With SevenNet-l3i5 (machine-learned potential), we obtain for W2RbO6 (#225) ((001) in-plane biaxial strain of -1.5%) a strain energy of 10.16 meV per atom and an average in-plane stress (tensile positive) of -8.223 GPa.
Calculations on trigonal Te (#152) ((0001) in-plane biaxial strain of -2%) with PET-MAD-S 1.6+D3(BJ) (machine-learned potential) yield a strain energy of 1.600 meV per atom and an average in-plane stress (tensile positive) of -0.371 GPa.
With MACE-MPA-0 (machine-learned potential), we obtain for PdNiGe (P4/nmm) (+3% biaxial strain in the (001) plane) a strain energy of 15.21 meV per atom and an average in-plane stress (tensile positive) of 5.572 GPa.
With GGA-PBE, we obtain for TiSO5 (#62) (ε_biax = +1.6% in the (100) plane, all other strains zero) a strain energy of 3.666 meV per atom and an average in-plane stress (tensile positive) of 2.996 GPa.